DFT results

* ordered Hf<sub>0.25</sub>Zr<sub>0.25</sub>Ti<sub>0.5</sub>N in Cmme: PBE formation energy per atom -1.67 eV atom⁻¹
* HfPtS4 in P2/m, -4.5% uniaxial strain along [001]: PBE+D3(BJ) longest Pt bond length in the first coordination shell 2.431 angstrom, mean lateral strain ε<sub>lat</sub> 0.967 %
* CuSbF<sub>2</sub>Br<sub>2</sub> in P4mm: PBE+D3(BJ) lattice parameter a 3.743 angstrom, c lattice constant 8.447 angstrom, density ρ 5.376 g/cm³, nearest-neighbor distance averaged over all atoms 2.370 angstrom
* ordered Mg<sub>0.5</sub>Zn<sub>0.5</sub>O in R-3m, uniaxially strained by -2% along [0001]: r2SCAN lowest ω<sub>opt</sub>(Γ) (< 0 if imaginary) 118.8 cm^-1, ε<sub>∞</sub> (isotropic average) 3.747, n<sub>avg</sub> (long-wavelength limit, mean over directions) 1.936, optical birefringence (extraordinary minus ordinary) -0.044
* YNi<sub>4</sub>Si<sub>2</sub> in P4<sub>2</sub>/mnm: PBE maximum local spin moment 0.000 μ_B
* L1₁-ordered PtCu, uniaxially strained by -1% along [0001]: LDA density of states N(E) averaged over approximately E<sub>F</sub> ± 0.2 eV 0.402 states/eV per atom, average Fermi velocity 7.715 10⁵ m/s, E(ε) − E(0) 1.372 meV atom⁻¹, stress along the uniaxial loading direction (positive for tension) -3.489 GPa
* Nb3W3Co6Ag in Cm, +6.75% shear strain between [010] and [001]: r2SCAN+SOC calculated band-gap energy 0.00 eV
* KY<sub>2</sub>CuS<sub>4</sub> in Cmcm, +1% (001) biaxial strain, out-of-plane dimension fixed: PBE calculated minimum direct band gap 1.140 eV